- clean TiN(100) surface, CF3C2H4SH adsorbed, 1.16 nm² cell: RPBE//r2SCAN+rVV10 (remark: not checked against measurements) non-dissociative adsorption energy (negative if bound) 0.26 eV